Calculations on trigonal Ge₃Sn (space group P-3m1, trigonal) with r2SCAN+rVV10 yield an average volume per atom of 26 Å³/atom.
With PET-OMAD-S+D3(BJ) (machine-learned potential), we obtain for Ba3TiO5 (space group I4/mcm) an average volume per atom of 17 Å³/atom.
Calculations on CsNiBF6 (space group Imma) with PBE+U yield an average volume per atom of 13 Å³/atom.
With MACE-MPA-0 (machine-learned potential), we obtain for triclinic BiSbAs₂O₁₀ (space group P-1, triclinic) (-1% (100) biaxial strain) an average volume per atom of 15 Å³/atom.
With SevenNet-l3i5 (machine-learned potential), we obtain for InGa5As5Sb (space group P3m1) (-2.4% biaxial strain in the (0001) plane) an average volume per atom of 25 Å³/atom.
With LDA, we obtain for spinel CdIn2Se4 (space group Fd-3m) an average volume per atom of 26 Å³/atom.
Calculations on tetragonal Sc₂V₂NiCu (space group P4/mmm, tetragonal) with PBEsol yield an average volume per atom of 15 Å³/atom.
Calculations on TiSi2GeO8 (space group P-1) (at 16 GPa) with PBEsol yield an average volume per atom of 8 Å³/atom.